Calculated properties

Task: estimate the r2SCAN result for monoclinic La$_{8}$Pt$_{2}$Rh$_{3}$ (No. 12).
Answer: D(E$_{F}$) 0.78 per eV per atom

Task: estimate the r2SCAN result for tetragonal MnPt$_{15}$Zn$_{4}$ (No. 123).
Answer: D(E$_{F}$) 0.80 per eV per atom

Task: estimate the r2SCAN result for C14 Os$_{2}$Sc.
Answer: D(E$_{F}$) 0.88 per eV per atom

Q: What does r2SCAN give for orthorhombic Ir$_{6}$NiV (No. 69)?
A: The D(E$_{F}$) is 0.89 per eV per atom.